Calculated properties

## gas-phase reaction Hf(CH3O)(MeCp)2(CH3) + C6H5OH → Hf(OC6H5)(CH3O)(MeCp)(CH3) + MeCpH, second reactant: a molecular model of a phenolic hydroxyl; surface modeled: an oxidised carbon mask, or a resist; MeCpH: 1-methylcyclopentadiene
ωB97X-D3(BJ) results
length of the newly formed Hf–O bond in the first product: 1.97 Å
Hf–O Mayer bond order in the first product (new bond): 0.94
q_Hf (Hirshfeld, product 1): 0.69 e
H-C distance (new bond, second product): 1.11 Å
H–C Mayer bond order in the second product (new bond): 0.92